Simulation summary

formula, symmetry, method, result
Co₂NpBr₈, C2/m, r2SCAN+U+rVV10, electron mass (at 8° from a) 13 m_e; electron mass (at 8° from the normal to the ab plane) 18 m_e; electron mass (along b) 34 m_e
Rb₃CaZn₂F₉, P3̄m1, r2SCAN, electron mass (in the ab plane) 0.50 m_e; electron mass (along c) 0.58 m_e
Ba₆Y₂PtRu₃O₁₈, P3m1, r2SCAN, electron mass (in the ab plane) 2.4 m_e
Sr₂InRuO₆, C2/m, r2SCAN, electron mass (at 24° from [101]) 2.1 m_e; electron mass (along b) 3.4 m_e; electron mass (at 10° from [10−1]) 3.5 m_e
K₂MnVBr₆, P2₁/c, r2SCAN+U+rVV10, electron mass (at 4° from the normal to the ab plane) 1.0 m_e; electron mass (along b) 1.1 m_e; electron mass (at 4° from a) 1.3 m_e
Na2UTe2O10, C2/m, r2SCAN, electron mass (along b) 6.8 m_e
C₄H₁₀N₈NiS₂, C2/c, r2SCAN+rVV10, electron mass (at 5° from [10−1]) 2.4 m_e; electron mass (along b) 18 m_e; electron mass (at 24° from [101]) 28 m_e
PdTeO₃, C2/m, r2SCAN+rVV10, electron mass (at 4° from the normal to the bc plane) 0.58 m_e; electron mass (along b) 1.7 m_e; electron mass (at 4° from c) 2.2 m_e
Rb₃Ce(AsO₄)₂, P3̄m1, r2SCAN+U, electron mass (in the ab plane) 10 m_e
LaAg₃P₂S₈, C2/c, r2SCAN, electron mass (at 10° from c) 0.96 m_e; electron mass (along b) 1.0 m_e; electron mass (at 10° from the normal to the bc plane) 1.9 m_e
C₇H₇NO₂S, P2₁/c, r2SCAN+rVV10, electron mass (at 12° from the normal to the ab plane) 30 m_e; electron mass (at 12° from a) 37 m_e; electron mass (along b) 50 m_e
CsH₅P₂O₆, C2/c, r2SCAN, electron mass (along b) 0.90 m_e; electron mass (at 9° from the normal to the bc plane) 0.92 m_e; electron mass (at 9° from c) 2.5 m_e